Calculated properties

crystal & symmetry & method & result \\
\hline
Hf1 Pd9 Zn2 & P4/mmm, No. 123 & r²SCAN & N(EF) with SOC 0.82 per eV per atom \\
Nb2 W1 & I4/mmm, No. 139 & r²SCAN & N(EF) with SOC 0.96 per eV per atom; E_coh with spin-orbit coupling 6.78 eV/atom \\
Au1 Hf3 Pt12 & P4/mmm, No. 123 & r²SCAN & N(EF) with SOC 0.49 per eV per atom \\
Au2 La5 & C2/c, No. 15 & r²SCAN & N(EF) with SOC 1.01 per eV per atom \\
La2Pt2Cu & C2/m & r²SCAN & N(EF) with SOC 0.55 per eV per atom; E_coh with spin-orbit coupling 5.31 eV/atom \\
Ca1 Cu1 Ir1 La1 & Amm2, No. 38 & r²SCAN & N(EF) with SOC 0.56 per eV per atom; E_coh with spin-orbit coupling 4.49 eV/atom \\
Ir1 Rh1 Ti2 & Cmmm, No. 65 & r²SCAN & N(EF) with SOC 1.06 per eV per atom; E_coh with spin-orbit coupling 6.10 eV/atom \\
Pt1 Rh2 V3 & P4/mmm, No. 123 & r²SCAN & N(EF) with SOC 0.91 per eV per atom; E_coh with spin-orbit coupling 5.40 eV/atom \\
Au4 In3 Sn1 Sr2 & P4̄m2, No. 115 & r²SCAN & N(EF) with SOC 0.39 per eV per atom \\
Nb13 Pt3 & Amm2, No. 38 & r²SCAN & N(EF) with SOC 0.82 per eV per atom; E_coh with spin-orbit coupling 6.41 eV/atom \\
La6 P2 Pt1 Se3 & C2/m, No. 12 & r2SCAN+rVV10 & N(EF) with SOC 0.55 per eV per atom \\
AuSnSe2 & R-3m & r2SCAN+rVV10 & N(EF) with SOC 0.45 per eV per atom \\
FeIrO5 & P-1 & r2SCAN+U & N(EF) with SOC 0.33 per eV per atom \\
Ag3 Cl6 I2 Ir1 & C2/m, No. 12 & r2SCAN+rVV10 & N(EF) with SOC 0.70 per eV per atom \\
Au6 Sc1 Y2 & C2/m, No. 12 & r²SCAN & N(EF) with SOC 0.49 per eV per atom \\
Mo3 Ta2 Ti3 & Immm, No. 71 & r²SCAN & N(EF) with SOC 1.23 per eV per atom \\
C3 Sc4 Sn3 Ta2 & C2/c, No. 15 & r²SCAN & N(EF) with SOC 0.35 per eV per atom \\
Ba2 Ga1 Pt2 & C2/c, No. 15 & r²SCAN & N(EF) with SOC 0.18 per eV per atom \\
Rh1 Sc1 Sn2 & Cmcm, No. 63 & r²SCAN & N(EF) with SOC 0.46 per eV per atom \\
ScRu2Sn & P4/mmm & r²SCAN & N(EF) with SOC 0.43 per eV per atom \\
Pa2 Se7 U2 & Imm2, No. 44 & r²SCAN & N(EF) with SOC 0.30 per eV per atom \\
Bi3 In13 & Amm2, No. 38 & r²SCAN & N(EF) with SOC 0.40 per eV per atom \\
Mg2Au5Zn & Pbam & r²SCAN & N(EF) with SOC 0.26 per eV per atom \\
Ti3Sn & Pmmn & r²SCAN & N(EF) with SOC 0.55 per eV per atom \\